Computed values

With PET-OMat-S (machine-learned potential), we obtain for hexagonal ordered MgTe₀.₇₅Se₀.₂₅ (P6₃mc) an enthalpy of mixing ΔH_mix from the P63mc end members MgTe and MgSe of 7.651 meV per atom.